At the DFT-HSE06 level, ZrSn3S5BrTe2 in Cm (far configuration) (remark: doubtful: it includes the strain energy of another functional's geometry) shows an E(pair) − E(isolated defects) of -0.091 eV.
At the DFT-r2SCAN level, PdAgO3 in Cmmm shows an a of 7.266 angstrom, a b of 10.45 angstrom and a c-axis lattice parameter of 3.099 angstrom.